DFT results

perovskite SrZrO3 supercell of 8 formula units with 1 Zr replaced by Ca and 1 O removed, stress-free P1 structure, lowest-energy arrangement identified; r²SCAN+rVV10 (remark: not checked against measurements); effective co-ordination number of zirconium 5.8; largest zirconium shift from the ideal position 0.20 Å; average Ca–ligand bond length 2.211 Å; smallest nearest-neighbor distance around Ca 2.179 Å; effective co-ordination number of calcium 5; largest calcium shift from the ideal position 0.02 Å
RP Ca5Zr4O13, stress-free, space group Cmc21; r²SCAN+rVV10 (remark: not checked against measurements); effective co-ordination number of zirconium 6; largest zirconium shift from the ideal position 0.20 Å; largest oxygen shift from the ideal position 0.76 Å
o-ZrO2 (Pca2_1) anion-codoped with N (3.12% of the anion sites) and Cl (3.12% of the anion sites), Zr32O60N2Cl2 periodic cell, no epitaxial constraint, relaxed lattice; r²SCAN+rVV10; ECN(Zr) 6.6; mean bond distance of Zr to its bonded neighbours 2.154 Å; ECN(O) 3.4; mean bond distance of O to its bonded neighbours 2.152 Å; ECN(N) 3.8; mean bond distance of N to its bonded neighbours 2.119 Å
m-ZrO2 in P21/c co-substituted on the anion sublattice by N (1.56%) and Cl (1.56%), Zr32O62NCl periodic cell, no epitaxial constraint, relaxed lattice; r²SCAN+rVV10; ECN(Zr) 6.7; mean bond distance of Zr to its bonded neighbours 2.146 Å; ECN(O) 3.4; mean bond distance of O to its bonded neighbours 2.147 Å; ECN(N) 3.9; mean bond distance of N to its bonded neighbours 2.104 Å